{"compound": "CsAgPdF₆", "space_group": "P312", "method": "r2SCAN shifted to the HSE06 gap", "refractive index for 589 nm light polarised normal to the c axis": 1.78, "real part of the refractive index for E ∥ c at 589 nm": 1.58}
{"compound": "ordered Sr₀.₅Ca₀.₅AgBr₃", "space_group": "R3", "method": "r2SCAN+rVV10", "average volume per atom [Å³ per atom]": 30.3}
{"compound": "CaMg4Ag2", "space_group": "P42/mnm", "method": "r²SCAN", "Mg–Ag nearest-neighbor distance [Å]": 2.81, "Ca–Ag nearest-neighbor distance [Å]": 3.21}
{"compound": "Fe₁₉Ge₁₂", "space_group": "C2", "method": "r²SCAN", "computed bandgap [eV]": 0.00}
{"compound": "YbFe₅P₃", "space_group": "Pnma", "method": "r²SCAN", "avg. Bader vol. (Yb) [Å^3]": 13.7, "avg. Bader vol. (Fe) [Å^3]": 11.0, "avg. Bader vol. (P) [Å^3]": 16.7}
{"compound": "Ba₂NiRuO₆", "space_group": "Fm-3m", "method": "r2SCAN+U", "electronic density of states at the Fermi level N(E_F) [per eV per atom]": 0.68}
{"compound": "Sr₃Ca₂Al₉", "space_group": "R-3m", "method": "r²SCAN", "CIE L*": 80, "a*": -1, "CIE b*": -3, "colour coordinate C* (CIELAB)": 3}
{"compound": "antiperovskite Nd₃AlC", "method": "r²SCAN", "remark": "4f levels left out", "computed bandgap [eV]": 0.00}
{"compound": "Ca₂ScZrO₆", "space_group": "P2₁/c", "method": "r²SCAN", "remark": "metallic, and in good metals electrons carry most of the heat", "Pugh ratio (K/G)": 2.48, "v_l [km s⁻¹]": 7.44, "transverse sound velocity [km s⁻¹]": 3.81, "v_m [km s⁻¹]": 4.27, "Debye temperature (Θ_D) [K]": 543, "κ_ph,min [W/mK]": 1.5}
{"compound": "SrCaSi", "space_group": "P4/nmm", "method": "r²SCAN", "E_hull [meV atom⁻¹]": 52, "E_coh [eV per atom]": 3.34, "ρ [g/cc]": 2.75}
{"compound": "Hf₃Se₄", "space_group": "P6₃/m", "method": "r²SCAN", "elastic stiffness C11 [GPa]": 105, "elastic stiffness C12 [GPa]": 46.1, "elastic stiffness C13 [GPa]": 47.3, "elastic stiffness C33 [GPa]": 126, "elastic stiffness C44 [GPa]": 55.3}
{"compound": "U₂W₃Si₄", "space_group": "P2₁/c", "method": "r²SCAN", "remark": "metallic, and in good metals electrons carry most of the heat", "Pugh ratio (K/G)": 1.84, "v_l [km s⁻¹]": 4.93, "transverse sound velocity [km s⁻¹]": 2.77, "v_m [km s⁻¹]": 3.08, "Debye temperature (Θ_D) [K]": 359, "κ_ph,min [W/mK]": 0.89}
{"compound": "LaPd₄In₆", "space_group": "I-42m", "method": "r²SCAN", "CIE L*": 81, "a*": 2, "CIE b*": 1, "colour coordinate C* (CIELAB)": 3}
{"compound": "BiZnFeO5", "space_group": "P21/c", "method": "r2SCAN+U", "Pugh ratio (K/G)": 2.98, "v_l [km s⁻¹]": 4.98, "transverse sound velocity [km s⁻¹]": 2.40, "v_m [km s⁻¹]": 2.70, "Debye temperature (Θ_D) [K]": 335, "κ_ph,min [W/mK]": 0.95}
{"compound": "Sr₈PdIn₂", "space_group": "C2/m", "method": "r²SCAN", "4d-projected electron count per Pd site in the occupied bands": 9.7, "Pd 4d-band center vs. E_F (occupied states) [eV]": -2.56, "5s-projected electron count per In site in the occupied bands": 1.7, "In 5s-band center vs. E_F (occupied states) [eV]": -5.05, "5p-projected electron count per In site in the occupied bands": 3.7, "In 5p-band center vs. E_F (occupied states) [eV]": -0.92}
{"compound": "CsRbLiI₃", "space_group": "Cmcm", "method": "r2SCAN+rVV10", "avg. Bader vol. (Cs) [Å^3]": 41.4, "avg. Bader vol. (Rb) [Å^3]": 29.6, "avg. Bader vol. (Li) [Å^3]": 4.1, "avg. Bader vol. (I) [Å^3]": 57.7}
{"compound": "NaCO₂Cl", "space_group": "C2/m", "method": "HSE06", "computed bandgap [eV]": 6.05}
{"compound": "Al5P3Se3", "space_group": "Pmm2", "method": "r²SCAN", "3p-projected electron count per Al site in the occupied bands": 1.7, "3p-projected electron count per P site in the occupied bands": 4.0, "occupied P 3p band center relative to the valence band maximum [eV]": -3.43, "4p-projected electron count per Se site in the occupied bands": 4.6, "occupied Se 4p band center relative to the valence band maximum [eV]": -3.04}
{"compound": "Na₂NiGaF₇", "space_group": "Imma", "method": "r2SCAN+U shifted to the HSE06 gap", "refractive index n along [100] at λ = 589 nm": 1.44, "real part of the refractive index for E ∥ b at 589 nm": 1.43, "real part of the refractive index for E ∥ c at 589 nm": 1.43}
{"compound": "C38H28N2O8", "space_group": "P-1", "method": "r2SCAN+rVV10", "2p-projected electron count per C site in the occupied bands": 2.7, "occupied C 2p band center relative to the valence band maximum [eV]": -4.59, "1s-projected electron count per H site in the occupied bands": 0.7, "occupied H 1s band center relative to the valence band maximum [eV]": -5.73, "2p-projected electron count per O site in the occupied bands": 4.7, "occupied O 2p band center relative to the valence band maximum [eV]": -3.74}
{"compound": "CsZn₂In₂F₇", "space_group": "R32", "method": "r2SCAN+SOC", "spin splitting ΔE_VB [meV]": 0.00, "energy separation of the spin-split conduction bands [meV]": 0.00}
{"compound": "6H-perovskite Ba₃FeIr₂O₉", "method": "HSE06", "largest unsigned sphere-projected magnetic moment among iron sites [μB]": 3.99, "largest unsigned sphere-projected magnetic moment among iridium sites [μB]": 0.74, "largest unsigned sphere-projected magnetic moment among oxygen sites [μB]": 0.21}
{"compound": "CoPd₂Al₂", "space_group": "Cmmm", "method": "r²SCAN", "Co–Al nearest-neighbor distance [Å]": 2.47, "Pd–Al nearest-neighbor distance [Å]": 2.54}
{"compound": "C₅H₆AgClN₄O₆", "space_group": "P-1", "method": "r2SCAN+SOC", "spin splitting ΔE_VB [meV]": 0.00, "valence-band spin-splitting strength α_v [eV Å]": 0.00, "energy separation of the spin-split conduction bands [meV]": 0.00, "conduction band spin splitting parameter α_c [eV Å]": 0.00}
{"compound": "HfV₄Mo₅", "space_group": "P4/mmm", "method": "r²SCAN", "electronic density of states at the Fermi level N(E_F) [per eV per atom]": 0.88}
{"compound": "AgAuZn4", "space_group": "C2/m", "method": "r²SCAN", "R(450 nm) [%]": 72, "R(550 nm) [%]": 74, "R(633 nm) [%]": 76, "R(650 nm) [%]": 76}
{"compound": "Sc2Ru5GeB2", "space_group": "P4/mbm", "method": "r²SCAN", "R(450 nm) [%]": 44, "R(550 nm) [%]": 38, "R(633 nm) [%]": 44, "R(650 nm) [%]": 45}
{"compound": "C₁₀H₈CuN₂O₆PV", "space_group": "P-1", "method": "r2SCAN+rVV10 shifted to the HSE06 gap", "principal refractive index at 589 nm (50° from a)": 1.64, "refractive index for 589 nm light polarised at an angle of 27° to the b-axis": 1.93, "principal refractive index at 589 nm (41° from a)": 2.02}
{"compound": "Na₄OBr₂", "space_group": "I4/mmm", "method": "r²SCAN", "Pugh ratio (K/G)": 1.67, "v_l [km s⁻¹]": 4.14, "transverse sound velocity [km s⁻¹]": 2.39, "v_m [km s⁻¹]": 2.65, "Debye temperature (Θ_D) [K]": 285, "κ_ph,min [W/mK]": 0.65}
{"compound": "NiCd", "space_group": "Fd-3m", "method": "r²SCAN", "E_f [eV per atom]": -0.01}
{"compound": "YNiIn₆", "space_group": "P4/mmm", "method": "r²SCAN", "avg. Im ε_inter for λ from 800 to 2500 nm": 46}
{"compound": "Cs5RbF6", "space_group": "C2/m", "method": "r2SCAN+SOC", "spin splitting ΔE_VB [meV]": 0.00, "valence-band spin-splitting strength α_v [eV Å]": 0.00, "energy separation of the spin-split conduction bands [meV]": 0.00, "conduction band spin splitting parameter α_c [eV Å]": 0.00}